First-principles data

Within RPBE ΔSCF on r2SCAN+rVV10 geometries, a surface Si atom (bonded to 2 Si and 4 Ti, and to P of the adsorbate; 0.1 Å below the adsorbate-free surface's top heavy atom; one of 2 alike) beside reacted PCl3 (split into P (on Si and Ti) and 3 × Cl (on Ti)) on clean (001) face of TiSi₂ in the C54 structure (coverage 0.64 × 10¹⁴ cm⁻²) (remark: its lab check passed, but had no case like this; the thin slab distorts; the surface is metastable, as it has a lower form; other products may be lower) is found to have a Si 2p3/2 BE (vs. E_F, one-point calibration to experiment) of 99.42 eV and a Si 2p3/2 relative binding energy (substrate line set to zero) of 0.34 eV.
Within DFT-PBEsol, the Cᵢ-Va_Al associate in titanium trialuminide (No. 139) (Al(4d) vacancy, DO22 structure) (remark: not checked against measurements) is found to have an E_f − E_f,min for C sites, Al-rich limit bounded by zero native defect formation energy of 2.46 eV, an E_f − E_f,min for C sites, Ti-rich limit bounded by zero native defect formation energy of 1.84 eV and a formation energy relative to the most stable C site, at the midpoint of the chemical potential range of 2.15 eV.